DFT results

[GGA-PBEsol] Fe₂NiPd (space group I4/mmm, No. 139): elastic constant C12 = 193.7 GPa, elastic constant C13 = 152.9 GPa, elastic constant C33 = 318.3 GPa, elastic constant C44 = 119.1 GPa, largest spin moment on one atom = 2.772 μB, Poisson's ratio (Hill average) = 0.310
[MS2] NbIrPb (space group F-43m): volume = 20.4 Å³/atom
[HSE12s] AlNbRu₂ (space group Fm3̄m, No. 225), Si at the Al position (Si_Al), 1 in 8: density of states within about 0.4 eV of the Fermi level = 0.156 states/eV per atom
[GGA-PBEsol] Mg2GeSiO6 (space group Cc): energy of formation = -2.58 eV/atom
[PET-OMat-S (machine-learned potential)] Cu₂GaTi₃ (space group P4/mmm, No. 123), (110) surface plane, 7.9 Å film: surface energy = 1.61 J/m2
[r²SCAN] MgPt₂Ti₂ (space group P4/mbm, No. 127), (100) surface plane, 11.3 Å film: work function = 4.07 eV
[WC] ScBiSe3 (space group P21/m), (100) surface, 13.0 Å film (remark: doubtful: it includes the strain energy of another functional's geometry): surface energy = 0.57 J/m2
[GGA-PBEsol] Pd₉Sn₂V (space group P4/mmm, No. 123), Si at the Sn position (Si_Sn), 1 in 4 (remark: doubtful): net spin moment of the cell = 1.592 μB
[LDA] Ba5AgZn4 (space group P4/mmm), (110) surface, 8.5 Å film: density of states within about 0.2 eV of the Fermi level = 0.801 states/eV per atom
[PBEsol+DMFT] dinickel orthosilicate spinel, Nb at the Si position (Nb_Si), 1 in 4: largest lasting moment of a d shell in the paramagnet = 1.879 μB, largest instantaneous moment of a d shell = 1.912 μB
[GGA-PBEsol] CaSiN2 (space group I-42d), (110) surface, 3.7 Å film: electron affinity = 2.09 eV
[r2SCAN+D4] Ca₂GaMg₃ (space group R3̄m, No. 166), neutral Mg vacancy (V_Mg), 24-atom cell: density of states within about 0.4 eV of the Fermi level = 0.587 states/eV per atom
[r²SCAN] delafossite AgO₂Sc (space group R3̄m, No. 166), (112̄0) surface plane, 9.6 Å film: surface energy = 1.16 J/m2
[r²SCAN] Nb2GaC (space group R-3m), Cd substituting for Ga, 1 in 7: lattice constant a = 3.147 Å, lattice constant c = 20.65 Å, mean distance from the doped site to its 12 nearest neighbours = 3.033 Å, change in volume per atom = 0.996 %
[r2SCAN+SOC] Rb2KAs (space group P63/mmc), neutral As vacancy, 32-atom cell, from the pure elements (remark: doubtful: it includes the strain energy of another functional's geometry): defect formation energy = 2.95 eV
[r²SCAN] N₄NbW₂Zr (space group P6̄m2, No. 187), neutral W on the Nb site (W_Nb), 32-atom cell: density of states within about 0.4 eV of the Fermi level = 0.301 states/eV per atom